We ran r2SCAN+rVV10 on the (110) surface of ScIrCoSn (space group F-43m) (4.4 Å film) (remark: doubtful) and found that its DOS within ~0.2 eV of EF is 0.548 states/eV per atom.

When SnSc2N (10-10) (space group No. 194) (14.1 Å thin film) is calculated with PBEsol, the DOS within ~0.2 eV of EF is 0.546 states/eV per atom.

When Ir2Si (100) (space group No. 62) (10.5 Å thin film) is calculated with r2SCAN, the DOS within ~0.2 eV of EF is 0.612 states/eV per atom.

When ZnTi2O (001) (space group No. 63) (4.1 Å thin film) is calculated with v2-sregTM, the DOS within ~0.2 eV of EF is 0.932 states/eV per atom.